Computed values

* Mg8RhAg2 (space group C2/m): r²SCAN interband ε_2 at 3 eV 8.0, interband ε_2 at 5 eV 2.3
* TiZn13 (space group C2/m): r²SCAN wavelength of the dip in reflectivity 600 nm, reflectance at the dip minimum 64 %
* LaCuH4 (space group P21/m): r²SCAN mean net atomic charge of La from Bader analysis 1.78 e, mean net atomic charge of Cu from Bader analysis 0.25 e, mean net atomic charge of H from Bader analysis -0.51 e
* ZnPtRhFe (space group F-43m): r²SCAN (remark: elastically unstable) D_calc 12.7 g/cm3
* Mo2InBi3O12 (space group C2/c): r²SCAN electron band mass 3.20 m₀
* SnCdAg2Br6 (space group R3): r2SCAN+rVV10 electron band mass 1.00 m₀
* C12H14O4S (space group P21): r2SCAN+rVV10 n-type DOS effective mass 2.5 m₀, effective density of states in the conduction band at 300 K 1e+20 per cm³, energy difference between the first and second conduction bands 0.22 eV, effective mass of a hole (m*_h) 25 m₀, hole density-of-states effective mass 16 m₀, N_v at 300 K 1.6e+21 per cm³
* RuNbTe (space group R-3m), 99Ru Mössbauer spectrum: r2SCAN+rVV10 ruthenium isomer shift referenced to metallic ruthenium -0.02 mm/s, eQV_zz(Ru) 1.07 mm/s, V_zz at the Ru nucleus 13.8 ×10²¹ V/m², EFG asymmetry parameter η at the Ru site 0.00
* Al4IrCoY2 (space group Amm2): r²SCAN V_zz at the Co nucleus -1.71 ×10²¹ V/m², EFG asymmetry parameter η at the Co site 0.97, magnitude of C_Q(Co) 17.4 MHz, highest nuclear quadrupole resonance frequency of cobalt 3.35 MHz
* AuSbSe (space group Pmn2_1): r2SCAN+rVV10 plasma frequency 2.82 eV, Fermi velocity v_F (rms) 6.44 ×10⁵ m/s, figure of merit ρ_0λ 41.3 ×10⁻¹⁶ Ω m², ω_p,min 2.36 eV, maximum plasma frequency 3.09 eV, ρλ along the most favorable axis 37.4 ×10⁻¹⁶ Ω m²
* C9H10ClN3O (space group P-1): r2SCAN+rVV10 V_zz at the O nucleus -11.9 ×10²¹ V/m², EFG asymmetry parameter η at the O site 0.90, magnitude of C_Q(O) 7.35 MHz, highest nuclear quadrupole resonance frequency of oxygen 1.98 MHz, V_zz at the Cl nucleus 33.6 ×10²¹ V/m², EFG asymmetry parameter η at the Cl site 0.15
* Au3CuPd8 (space group P1): r²SCAN density of states at the Fermi level with spin-orbit coupling 1.15 per eV per atom
* Na2KH3 (space group P-3m1): r2SCAN + spin-orbit coupling SOC-induced valence-band spin splitting 0.00 meV, valence-band spin-splitting strength α_v 0.00 eV Å, spin splitting of the conduction band 0.00 meV, linear spin-splitting coefficient of the conduction band 0.00 eV Å
* Pd3Se (space group Immm): r²SCAN V/N 16 Å³/atom
* La2GeTe (space group R3m): r2SCAN+rVV10 NN La–Ge separation 3.06 Å, NN La–Te separation 3.34 Å
* Cu5Ni6Mn (space group P2/m): r²SCAN local magnetic moment on Mn 3.56 μB
* NiCaO3 (space group I4/mcm): r2SCAN+U NN Ni–O separation 1.88 Å, NN Ca–O separation 2.36 Å
* La3PSe2 (space group P-3m1): r2SCAN+rVV10 absorption cross section per unit volume of a small sphere in water from 400 to 700 nm 12 μm²/μm³, absorption cross section per unit volume of a small sphere in water from 700 to 1350 nm 28 μm²/μm³
* Zn2AgBa8 (space group C2/m): r²SCAN D_calc 4.49 g/cm3
* W5V3 (space group Im-3m): r²SCAN modulus of rigidity (G) 100 GPa, Young's modulus 268 GPa, Poisson's coefficient ν 0.34, D_calc 15 g/cm3, bulk modulus 277 GPa, elastic anisotropy index Aᵁ 0.24
* KAmO5C (space group P6_3/mmc): r²SCAN mean net atomic charge of K from Bader analysis 0.89 e, mean net atomic charge of Am from Bader analysis 2.38 e, mean net atomic charge of C from Bader analysis 2.36 e, mean net atomic charge of O from Bader analysis -1.13 e
* MgNa4Ge2Se6 (space group C2): r²SCAN C11 63.4 GPa, C12 15.5 GPa, C13 17.2 GPa, C22 62.6 GPa, C23 14.6 GPa, C33 51.4 GPa
* Fe3Rh (space group Immm): r²SCAN real part of the dielectric constant at a wavelength of 633 nm -1.3, ε″(633 nm) 22
* Rh5Y4Sr (space group P4/mmm): r²SCAN resistivity × MFP, worst axis 19.4 ×10⁻¹⁶ Ω m²